Calculated properties

Q: What does ωB97M-V//ωB97X-D3(BJ) give for the gas-phase ion-pair formation e⁻ + MoF5(SMe) → MoF5⁻ + SMe⁺ (rearranged) + e⁻ (remark: not checked against measurements; far from the other functionals)?
A: The thermochemical threshold Eth(0 K) is 5.59 eV.

Q: What does CCSD(T)//ωB97X-D3(BJ) give for the gas-phase dissociative electron attachment e⁻ + Ni(MeCp)H → NiH + MeCp⁻ (remark: not checked against measurements)?
A: The thermochemical threshold Eth(0 K) is 1.46 eV.

Task: estimate the ωB97M-V//ωB97X-D3(BJ) result for the gas-phase dissociative electron attachment e⁻ + Te(NH2)(NEt2) → Te(NEt2)⁻ + NH2 (remark: not checked against measurements).
Answer: thermochemical threshold Eth(0 K) 0.53 eV

Task: estimate the CCSD(T)//ωB97X-D3(BJ) result for F⁻ formation from gaseous HfF4(OH2) by electron-induced ion-pair dissociation, leaving HfF3(OH2)⁺ (remark: not checked against measurements).
Answer: thermochemical threshold Eth(0 K) 9.84 eV

Q: What does r2SCAN-D4//ωB97X-D3(BJ) give for dissociative electron capture by gaseous MoCl5(NiPr2) to give MoCl4(NiPr2)⁻ and atomic chlorine (remark: not checked against measurements)?
A: The thermochemical threshold Eth(0 K) is -1.82 eV.

Task: estimate the CCSD(T)//ωB97X-D3(BJ) result for neutral loss of NiPr2 on electron ionization of gaseous TeCl(NiPr2) (products: TeCl⁺ + NiPr2 + 2 e⁻) (remark: not checked against measurements).
Answer: thermochemical threshold Eth(0 K) 10.90 eV

Task: estimate the PBE0-D3(BJ)//ωB97X-D3(BJ) result for the gas-phase ion-pair formation e⁻ + V(O)Et3 → VEt3⁺ (rearranged) + O⁻ + e⁻ (remark: not checked against measurements).
Answer: thermochemical threshold Eth(0 K) 11.11 eV

Q: What does ωB97M-V//ωB97X-D3(BJ) give for the gas-phase ion-pair formation e⁻ + HfF(NMe2)2 → HfF(NMe2)⁻ + NMe2⁺ (rearranged) + e⁻ (remark: not checked against measurements)?
A: The thermochemical threshold Eth(0 K) is 9.16 eV.

Task: estimate the r2SCAN-D4//ωB97X-D3(BJ) result for the gas-phase ion-pair formation e⁻ + CrCp(CO)(NO) → CrCp(NO)⁻ + CO⁺ + e⁻ (remark: not checked against measurements).
Answer: thermochemical threshold Eth(0 K) 14.21 eV

Q: What does r2SCAN-D4//ωB97X-D3(BJ) give for the gas-phase dissociative electron attachment e⁻ + PtHMe(cod) → PtH(cod)⁻ (rearranged) + CH3 (cod: 1,5-cyclooctadiene) (remark: not checked against measurements)?
A: The thermochemical threshold Eth(0 K) is 1.89 eV.

Task: estimate the ωB97M-V//ωB97X-D3(BJ) result for the gas-phase ion-pair formation e⁻ + MnCp(CO)(PF3) → Mn(CO)(PF3)⁺ + Cp⁻ + e⁻ (remark: not checked against measurements; a ground state's spin is unsure).
Answer: thermochemical threshold Eth(0 K) 8.26 eV

Q: What does CCSD(T)//ωB97X-D3(BJ) give for the gas-phase dissociative electron attachment e⁻ + MoOCl(OiPr) → MoO(OiPr)⁻ + Cl (remark: not checked against measurements; some of this molecule's thresholds have a large triples correction)?
A: The thermochemical threshold Eth(0 K) is 3.27 eV.